First-principles data

When Ni3Cs2S4 in Fddd, orthorhombic is calculated with r²SCAN+rVV10, the density is 4.46 g/cm³, the energy above competing phases is -99 meV/atom and the cohesive energy is 4.08 eV/atom.
We ran DD-RSH-CAM with spin-orbit coupling on B1 SrS and found that its computed band gap is 4.2 eV. Experiment gives it a band gap of 4.1 eV (298 K).
When NbTe2I2 in C2/m, monoclinic is calculated with HSE06, the computed least direct gap is 1.09 eV.
We ran PBE+U linear response, Monte Carlo on FeCuLiF6 in P2, monoclinic (transition: Curie) and found that its Curie temperature by linear response is 87 K.